DFT results

the reaction NiCl* → Ni* + Cl* on Al/Ni-terminated NiAl(110) precovered with 7.5 AlCl per nm² (slab area 0.94 × 10⁻¹⁴ cm² per cell) was studied in optB88-vdW//rev-vdW-DF2 (remark: the same calculation in rev-vdW-DF2 missed its lab check on clean surfaces' barriers; the layer rearranges into a higher form than its reference, and a lower one may exist; the barrier may be far too high, as the top wasn't joined to the reactant; no saddle, as the path falls straight to the products), where its maximum energy along the proposed reaction path, relative to the adsorbed reactant equals 0.83 eV. Within scalar-relativistic LDA, an isolated neutral Li–Sb atom pair (lowest-lying state found, measured from the free-atom dissociation limit) (remark: not checked against measurements) is found to have an interatomic potential energy U(r) at r = 1.4 Å of 6.938 eV, an interatomic potential energy U(r) at r = 1.5 Å of 4.778 eV, an interatomic potential energy U(r) at r = 1.6 Å of 3.237 eV, an interatomic potential energy U(r) at r = 1.8 Å of 0.739 eV, an interatomic potential energy U(r) at r = 2 Å of -0.695 eV and an interatomic potential energy U(r) at r = 2.2 Å of -1.550 eV. The etch step (*O)2SiF2 + FNO(g) → (*O)SiF3 + *ONO (FNO breaking the Si-O back bond) on α-quartz SiO2(0001) with 9.7 geminal silanols per nm² (1.44 nm² cell) was studied in transition-state theory on HSE06-D3(BJ)//r2SCAN+rVV10 (remark: r2SCAN+rVV10 missed its lab check on barriers; a lower path may exist), where its log10 of the forward rate per vacant site (s⁻¹) from the gas at a reactant partial pressure of 1 Torr and 25 °C equals -14.8, its log10 of the forward rate per vacant site (s⁻¹) from the gas at a reactant partial pressure of 1 Torr and 250 °C equals -8.3, its log10 of the forward rate per vacant site (s⁻¹) from the gas at a reactant partial pressure of 1 Torr and 600 °C equals -4.7, its log₁₀ of the surface reaction rate constant k (s⁻¹) from the adsorbed state at 25 °C equals -8.5, its log₁₀ of the surface reaction rate constant k (s⁻¹) from the adsorbed state at 250 °C equals -0.2 and its log₁₀ of the surface reaction rate constant k (s⁻¹) from the adsorbed state at 600 °C equals 4.2. the Hacac/Ru(10$\bar{1}$5) adsorption system (Hacac: acetylacetone (enol)) was studied in RPBE//rev-vdW-DF2 (remark: the same calculation in rev-vdW-DF2 missed its lab check), where its adsorbate binding energy (negative = attractive) equals -0.82 eV and its formation energy w.r.t. CH$_4$(g) + H$_2$O(g) + H$_2$(g) equals 5.30 eV.